isolated Ni adatom on Cu(111) / transition-state theory on PBEsol with r2SCAN+rVV10's prefactor (remark: the same calculation in r2SCAN+rVV10 missed its lab check on barriers; only a scale, as the barrier is under 3 kT) / jump rate per path along the easiest diffusion direction at 25 °C: 3.1e+11 s⁻¹ / jump rate per path along the easiest diffusion direction at 100 °C: 4.5e+11 s⁻¹ / jump rate per path along the easiest diffusion direction at 250 °C: 7.1e+11 s⁻¹ / jump rate per path along the easiest diffusion direction at 400 °C: 9.1e+11 s⁻¹